With HSE06, we obtain for BiScO$_3$ (R3c) a formation energy of -2.39 eV/atom.
With PBEsol, we obtain for TiMnCo$_4$Zn$_2$ (P4/mmm) a formation energy of -0.18 eV/atom.
Calculations on La$_4$NiTe$_4$ (P$\bar{4}$3m) with r2SCAN yield a formation energy of -1.55 eV/atom.
Calculations on Ba$_2$GeO$_3$(TeO$_3$) (P2$_1$2$_1$2$_1$) with HSE06 yield a formation energy of -2.15 eV/atom.
Calculations on Ta$_3$Al$_2$C (P4$_1$32) with r2SCAN yield a formation energy of -0.53 eV/atom.
With r2SCAN, we obtain for Lu$_2$W$_3$O$_{12}$ (R$\bar{3}$c) a formation energy of -2.83 eV/atom.
With r2SCAN+rVV10, we obtain for Rb$_2$BaPdV$_2$O$_8$ (P$\bar{1}$) a formation energy of -2.44 eV/atom.
Calculations on hexagonal barium nickelate (P6_3cm, hexagonal) with HSE06 yield a formation energy of -1.75 eV/atom.
Calculations on CoAlO3 (R3c) with r2SCAN yield a formation energy of -2.31 eV/atom.
Calculations on LiCrSb$_4$O$_8$ (P$\bar{4}$b2) with r2SCAN yield a formation energy of -1.70 eV/atom.
Calculations on Hf$_2$NiAs$_2$ (P6$_3$/mmc) with r2SCAN yield a formation energy of -0.98 eV/atom.
Calculations on Bi$_2$In$_2$Te$_5$ (P$\bar{3}$m1) with vdW-DF-cx yield a formation energy of -0.20 eV/atom.
With r2SCAN, we obtain for Ir$_4$Si$_5$ (P2$_1$/m) a formation energy of -0.72 eV/atom.
With r2SCAN, we obtain for ZrPtSn (F$\bar{4}$3m) a formation energy of -1.15 eV/atom.
With r2SCAN, we obtain for Mg2Ta3In3Bi7 (P4/nmm) a formation energy of -0.02 eV/atom.
Calculations on CuGe$_2$N$_3$ (Cmc2$_1$) with r2SCANh yield a formation energy of -0.04 eV/atom.
Calculations on K$_3$NaLuTaO$_6$ (C2) with r2SCANh yield a formation energy of -2.65 eV/atom.
With r2SCAN+rVV10, we obtain for GaAlSb$_2$ (P$\bar{4}$m2) a formation energy of -0.22 eV/atom.
With r2SCAN, we obtain for LaPd$_2$O$_3$ (Pmmn) a formation energy of -1.65 eV/atom.
Experimentally, Sr3MgSi2O8 (P21/c) has a formation enthalpy of -1058.9 kcal/mol (298 K). With r2SCAN, we obtain for Sr3MgSi2O8 (C2/c) a formation energy of -3.26 eV/atom.
With r2SCAN, we obtain for Ta2WRu (Fm-3m) a formation energy of -0.32 eV/atom.
With r2SCAN, we obtain for Cu$_3$Ge$_{18}$O$_{32}$ (Pm) a formation energy of -1.60 eV/atom.
Calculations on Ti6TaV3O22 (P1) with r2SCAN+U yield a formation energy of -2.93 eV/atom.
Calculations on Sr2Fe3O3Se2 (Pbam) with r2SCAN yield a formation energy of -1.72 eV/atom.
With r2SCAN+rVV10, we obtain for TaRu$_3$C (Pm$\bar{3}$m) a formation energy of -0.09 eV/atom.
With r2SCAN, we obtain for Sn$_4$Sb$_2$Te (R$\bar{3}$m) a formation energy of -0.05 eV/atom.
Calculations on BaInNb$_2$O$_6$ (Fm$\bar{3}$m) with r2SCAN yield a formation energy of -2.67 eV/atom.
With r2SCANh, we obtain for BaTaNbO$_6$ (P$\bar{1}$) a formation energy of -3.20 eV/atom.
With r2SCAN+rVV10, we obtain for CsCuHg5As4Se12 (I-4) a formation energy of -0.32 eV/atom.
With HSE06, we obtain for InAl3S6 (I41/amd) a formation energy of -1.07 eV/atom.
With r2SCAN+rVV10, we obtain for PbTe$_3$ (P4/mmm) a formation energy of -0.18 eV/atom.
With r2SCAN+rVV10, we obtain for Na2InAlGe4 (Cc) a formation energy of -0.14 eV/atom.